First-principles data

trigonal TaW₃S₅Se₃ in P3m1, Nb_W center (site 1 of 3), 1 in 9 by rVV10 => average DOS within approximately ±0.4 eV of the Fermi level 0.289 states/eV per atom
hexagonal Ti₂CdC in P6₃/mmc, neutral Oᵢ center, 32-atom cell by r²SCAN+rVV10 => average DOS within approximately ±0.4 eV of the Fermi level 0.555 states/eV per atom
LaRhPF in P4/nmm by HSE06 hybrid DFT => average DOS within approximately ±0.4 eV of the Fermi level 0.268 states/eV per atom
trigonal Y₃PdAuAgIn₃ in P3, neutral Y_In center, 27-atom cell by GAM => average DOS within approximately ±0.4 eV of the Fermi level 0.611 states/eV per atom
trigonal Ca₂Pd₆Ge₃ in P31m, neutral Ge_Pd center (10-fold site), 33-atom cell by HSE06 hybrid DFT => average DOS within approximately ±0.4 eV of the Fermi level 0.381 states/eV per atom
monoclinic Sc₆Ge₂PTe₃ in C2/m, neutral V_Sc center (site 1 of 2), 36-atom cell by OFR2 => average DOS within approximately ±0.4 eV of the Fermi level 0.249 states/eV per atom
tetragonal ZrNi₂Al₅ in I4/mmm, Ti_Zr center, 1 in 5 by DFT (PBEsol) => average DOS within approximately ±0.4 eV of the Fermi level 0.319 states/eV per atom
triclinic ordered NbWSe₃.₅Te₀.₅ in P1, S_Se center (site 3 of 7), 1 in 14 by mTASK => average DOS within approximately ±0.4 eV of the Fermi level 0.404 states/eV per atom
trigonal Ti₃Ta₄SiC₄ in P3m1, Mo_Ta center (site 1 of 4), 1 in 16 by DFT (PBEsol) => average DOS within approximately ±0.4 eV of the Fermi level 0.472 states/eV per atom
ZrTi4N5 in I4/m by rSCAN => average DOS within approximately ±0.4 eV of the Fermi level 0.420 states/eV per atom
tetragonal Ti₂W in I4/mmm by DFT (PBEsol) => average DOS within approximately ±0.4 eV of the Fermi level 1.532 states/eV per atom
trigonal Sr₂Au₃Ga₆ in P31m, neutral Auᵢ center, 33-atom cell by HSE06 hybrid DFT => average DOS within approximately ±0.4 eV of the Fermi level 0.339 states/eV per atom
Cr3Si-type Nb₃Rh, Mo_Nb center, 1 in 24 by BEEF-vdW => average DOS within approximately ±0.4 eV of the Fermi level 0.978 states/eV per atom
tetragonal Ca₂Ni₃P₄ in P4̄m2 by vdW-DF3-opt2 => average DOS within approximately ±0.4 eV of the Fermi level 0.494 states/eV per atom
monoclinic Cu₅Si in Cm, neutral Si_Cu center (site 3 of 5), 36-atom cell by DFT-LDA => average DOS within approximately ±0.4 eV of the Fermi level 0.286 states/eV per atom
rhombohedral NiCu₂Al₂ in R3m, neutral V_Al center (next to 6 Al and 6 Cu), 35-atom cell by HSE06 hybrid DFT => average DOS within approximately ±0.4 eV of the Fermi level 0.302 states/eV per atom
trigonal Rh₂Pt₇ in P3̄1m by AM05 => average DOS within approximately ±0.4 eV of the Fermi level 1.600 states/eV per atom
VMo4Si10 in I4/mmm, Sb substituting for Si (site 5 of 5), 5% Sb by r2SCAN meta-GGA => average DOS within approximately ±0.4 eV of the Fermi level 0.169 states/eV per atom
tetragonal Mg₂Pd₉In in P4/mmm by HSE06 hybrid DFT => average DOS within approximately ±0.4 eV of the Fermi level 0.591 states/eV per atom
rhombohedral Sc₂GeS in R3̄m by DFT (PBEsol) => average DOS within approximately ±0.4 eV of the Fermi level 0.348 states/eV per atom
Ti2Mo2AlC3 in P3m1, N substituting for C (site 6 of 6), 16.7% N by DFT (PBEsol) => average DOS within approximately ±0.4 eV of the Fermi level 0.457 states/eV per atom
monoclinic Ag₇Cu₂ in C2/m, neutral V_Ag center (site 3 of 4), 36-atom cell by BEEF-vdW => average DOS within approximately ±0.4 eV of the Fermi level 0.284 states/eV per atom
tetragonal Nb₃Si₂ in P4/mbm, Ni_Nb center (6-fold site), 1 in 18 by DFT-LDA => average DOS within approximately ±0.4 eV of the Fermi level 0.534 states/eV per atom
tetragonal Ta₂Ru₃IrAl₂ in P4mm, neutral V_Ta center (8-fold site), 32-atom cell by SOGGA11 => average DOS within approximately ±0.4 eV of the Fermi level 0.447 states/eV per atom
trigonal CuBi₄Te₇ in P3̄m1, Ge_Bi center (site 2 of 2), 1 in 12 by rVV10 => average DOS within approximately ±0.4 eV of the Fermi level 0.548 states/eV per atom
orthorhombic Mg₅Rh₆Bi in Cmmm by HSE06 hybrid DFT => average DOS within approximately ±0.4 eV of the Fermi level 0.284 states/eV per atom
orthorhombic Pd₆Ag₅Bi in Cmmm by HSE06 hybrid DFT => average DOS within approximately ±0.4 eV of the Fermi level 0.244 states/eV per atom
W5Al2C3 in R-3m by rMS-RPBEl (remark: doubtful: the cell's symmetry or starting geometry may have kept it from a lower structure) => average DOS within approximately ±0.4 eV of the Fermi level 0.642 states/eV per atom
tetragonal Pd₅Se₈ in I4̄m2, neutral V_Se center (3-fold site), 26-atom cell by r²SCAN+SOC => average DOS within approximately ±0.4 eV of the Fermi level 0.423 states/eV per atom
cubic Ir₃InB in Pm3̄m, neutral V_In center, 40-atom cell by vdW-DF3-opt1 => average DOS within approximately ±0.4 eV of the Fermi level 0.458 states/eV per atom
hexagonal CaRh₆As₄ in P6̄m2, Ge_As center (9-fold site), 1 in 12 by r2SCAN meta-GGA => average DOS within approximately ±0.4 eV of the Fermi level 0.447 states/eV per atom
monoclinic Zr₆NiSi₅ in C2/m, close pair by DFT-LDA => average DOS within approximately ±0.4 eV of the Fermi level 0.601 states/eV per atom